First-principles data

strontium bismuth oxide (SrBi<sub>2</sub>O<sub>6</sub>) in P-31m, No. 162; PBEsol; elastic constant C<sub>33</sub> 80.62 GPa; elastic constant C<sub>44</sub> 35.47 GPa; Poisson's ratio ν<sub>H</sub> in the Hill approximation 0.305; isotropic aggregate V<sub>P</sub> 4.290 km/s; polycrystalline transverse sound velocity 2.274 km/s; θ<sub>D</sub> from elastic constants 300.1 K
CNTa<sub>2</sub>V<sub>2</sub> in P3m1, No. 156, on the lattice of Ta2Nb2CN; HSE06; calculated E<sub>gap</sub> 0.00 eV
calcium palladium fluoride (CaPdF<sub>6</sub>) in Fm-3m, No. 225, +1% biaxial strain in the (111) plane; PBEsol (remark: without LO-TO splitting); highest Γ-point phonon frequency 620 cm-1
intermetallic PtPdCoNi in Imma, No. 74; HSE06; total magnetic moment per atom 1.06 μB per atom
anti-ReO3 copper nitride, +1.6% biaxial strain in the (110) plane; PBEsol+U; ΔE vs. the undeformed cell 3.373 meV per atom; mean biaxial stress (tension positive) 2.405 GPa
niobium ruthenium silicide (NbRuSi) in P-6m2, No. 187, +3% biaxial strain in the (10-10) plane; PBEsol; density of states within about 0.2 eV of the Fermi energy 0.576 states/eV per atom; ⟨v<sub>F</sub>⟩ 4.894 10⁵ m/s; ΔE vs. the undeformed cell 29.71 meV per atom; mean biaxial stress (tension positive) 10.30 GPa
InSSb<sub>3</sub>Se<sub>5</sub> in Cm, No. 8; optB88-vdW; m<sub>e</sub>* 0.27 m₀
Be<sub>2</sub>SSe<sub>2</sub>Te<sub>3</sub>Zn<sub>4</sub> in Cm, No. 8; HSE06; average distance from Te to its 4 nearest neighbors 2.542 Å; average distance from S to its 4 nearest neighbors 2.386 Å